Cu3MnTe4 (P-43m), neutral Cu-on-Mn antisite defect, periodic cell with 32 atoms by HSE06 => largest spin moment on one atom 4.077 μB
Ru2ScGe2 (I4/mmm), neutral Ru vacancy, vs. pure elements, 25 atoms/cell by PBEsol => formation energy 0.95 eV
CuSbS2 (P-1), Ni-for-Cu substitution (2-fold site), 1 out of 8 by r2SCAN+rVV10 => net spin moment of the cell 1 μB, largest spin moment on one atom 0.786 μB
HgNa2K2As2 (R-3m), (11-20) face, 13.3 Å thin film by r2SCAN => surface energy 0.30 J/m2
Mg2CdZnTe4 (R3m) by r2SCAN => mean electron effective mass 0.16 m_e
Al2NP (Cm), Ge-for-P substitution (site 1 of 2), 1 out of 8 by MS1 (remark: doubtful) => net spin moment of the cell 0.411 μB, largest spin moment on one atom 0.109 μB
Zr5C3N2 (C2/m), Mo-for-Zr substitution (site 3 of 3), 1 out of 15 by r2SCAN+SOC (remark: doubtful: it includes the strain energy of another functional's geometry) => substitution energy 2.98 eV
Hf5S8Se2, ultrathin sheet by HSE12s => theoretical widest gap near the Fermi level 1.908 eV, theoretical gap between filled and empty levels 1.908 eV
Sn2STe (Pmc21), (010) face, 9.2 Å thin film by PET-OMAD-S (machine-learned potential) (remark: doubtful: the cells may differ in a second way, such as a distortion that only some of them made, so their differences needn't come from the stated change) => surface energy 0.26 J/m2
BiSbSe3 (Pmn21), neutral Se vacancy (site 3 of 6), 40-atom cell by TPSS => theoretical widest gap near the Fermi level 0.869 eV, theoretical gap between filled and empty levels 0.869 eV
Rh2HfLa (P4/mmm), (110) face, 9.2 Å thin film by PBEsol => work function 3.26 eV
Pd4PtMg (Cmmm) by r2SCAN => density of states within about 0.2 eV of the Fermi level 0.956 states/eV per atom